Cu3N [Pm-3m], +1.6% biaxial strain in the (110) plane / HSE06 / softest optical mode frequency at q = 0 (negative if unstable): 101.5 1/cm
ScNbFe4 [F-43m] / HSE06 / softest optical mode frequency at q = 0 (negative if unstable): 154.8 1/cm